First-principles data

Q: What does PBE+D3(BJ) give for Hf2ZrSe5Te (Cm)?
A: The enthalpy of formation is -1.2 eV per atom.

Task: estimate the MACE-MPA-0 (machine-learned potential) result for tantalum tetratelluride (P4/mcc).
Answer: enthalpy of formation -0.3 eV per atom

Task: estimate the DFT (LDA) result for Al2B3N4P (R3m) (remark: doubtful: it includes the strain energy of another functional's geometry).
Answer: enthalpy of formation -1.0 eV per atom

Task: estimate the SevenNet-l3i5 (machine-learned potential) result for InLi$_7$O$_4$ (C2/m).
Answer: enthalpy of formation -1.4 eV per atom

Task: estimate the DFT-PBE result for NaCuCl$_2$ (P3m1).
Answer: enthalpy of formation -1.1 eV per atom

Q: What does MACE-MPA-0 (machine-learned potential) give for Pb$_2$TaSnO$_6$ (P4/mmm)?
A: The enthalpy of formation is -1.9 eV per atom.

Q: What does DFT-PBE give for Cs$_2$CuBiCl$_6$ (P4/mmm)?
A: The enthalpy of formation is -1.3 eV per atom.

Task: estimate the MACE-MPA-0 (machine-learned potential) result for Sr$_2$TiZrO$_6$ (P4/mmm).
Answer: enthalpy of formation -3.3 eV per atom

Task: estimate the rev-vdW-DF2 result for SrSn$_2$O$_3$ (P4/nmm).
Answer: enthalpy of formation -1.7 eV per atom

Task: estimate the DFT-PBEsol result for BaMnSTe (Pmm2).
Answer: enthalpy of formation -1.0 eV per atom

Task: estimate the MACE-MPA-0 (machine-learned potential) result for Pb$_4$C$_3$Ge (Amm2).
Answer: enthalpy of formation 1.2 eV per atom

Q: What does DFT-PBE give for W2MoSnS8 (P-6m2) (remark: doubtful: it includes the strain energy of another functional's geometry)?
A: The enthalpy of formation is -0.5 eV per atom.

Q: What does WC give for CoNiSi (F-43m) (remark: doubtful: it includes the strain energy of another functional's geometry)?
A: The enthalpy of formation is -0.1 eV per atom.

Task: estimate the TPSS result for ordered GaSe$_{0.75}$S$_{0.25}$ (P3m1) (remark: doubtful: it includes the strain energy of another functional's geometry).
Answer: enthalpy of formation -0.6 eV per atom

Q: What does PET-OMat-S (machine-learned potential) give for NiPtAl$_5$ (R3m)?
A: The enthalpy of formation is -0.3 eV per atom.

Q: What does r2SCAN+rVV10 give for LiCu$_3$O$_2$ (Pn-3m) (remark: doubtful: it includes the strain energy of another functional's geometry)?
A: The enthalpy of formation is -0.5 eV per atom.

Task: estimate the DFT-PBEsol result for TaCrN$_2$ (P-6).
Answer: enthalpy of formation -0.8 eV per atom

Q: What does rSCAN give for Na$_2$TaO$_3$ (C2/m) (remark: doubtful: it includes the strain energy of another functional's geometry)?
A: The enthalpy of formation is -2.4 eV per atom.

Task: estimate the rVV10 result for AlBNAs (P3m1) (remark: doubtful: it includes the strain energy of another functional's geometry).
Answer: enthalpy of formation 0.1 eV per atom

Q: What does PET-OMat-S (machine-learned potential) give for AuBiSe$_2$ (P3m1) (remark: doubtful: it includes the strain energy of another functional's geometry)?
A: The enthalpy of formation is 0.0 eV per atom.

Q: What does DFT-PBEsol give for Mn3AuZn2 (Cmmm)?
A: The enthalpy of formation is 0.1 eV per atom.

Task: estimate the revTPSS result for CdB$_2$ZrO$_6$ (R-3) (remark: doubtful: it includes the strain energy of another functional's geometry).
Answer: enthalpy of formation -2.4 eV per atom

Task: estimate the optB88-vdW result for TiPd$_2$Ag (Fm-3m) (remark: doubtful: it includes the strain energy of another functional's geometry).
Answer: enthalpy of formation -0.3 eV per atom

Task: estimate the DFT-r2SCAN result for Li$_9$Si$_4$ (P6$_3$/mmc) (remark: doubtful: it includes the strain energy of another functional's geometry).
Answer: enthalpy of formation -0.3 eV per atom

Q: What does DFT-PBE give for ordered AlP$_{0.5}$As$_{0.5}$ (Pm)?
A: The enthalpy of formation is -0.6 eV per atom.

In the lab, ZnS (F-43m) shows a formation enthalpy of -205.98 kJ/mol, or -1.0674 eV/atom (298 K, more stable of two crystalline forms).
Task: estimate the PET-MAD-S 1.6+D3(BJ) (machine-learned potential) result for zinc(II) sulfide (P6$_3$/mmc) (started as NiAs type).
Answer: enthalpy of formation -0.8 eV per atom

Task: estimate the DFT-PBEsol result for Li4TiS4 (I-42m).
Answer: enthalpy of formation -1.3 eV per atom

Q: What does vdW-DF-cx give for MoPtSe$_4$ (P-6m2)?
A: The enthalpy of formation is -0.3 eV per atom.

Q: What does DFT-PBEsol give for TaTiMoP3 (P3m1)?
A: The enthalpy of formation is -1.0 eV per atom.

Q: What does PET-MAD-S 1.6 (machine-learned potential) give for Cs2CuAsBr6 (P4/mmm)?
A: The enthalpy of formation is -1.2 eV per atom.

Q: What does DFT-PBEsol give for SrCaNb$_2$O$_6$ (P4/mmm) (remark: doubtful: it includes the strain energy of another functional's geometry)?
A: The enthalpy of formation is -3.0 eV per atom.

Task: estimate the PET-OMat-S (machine-learned potential) result for InAlBN$_3$ (P3m1).
Answer: enthalpy of formation -0.4 eV per atom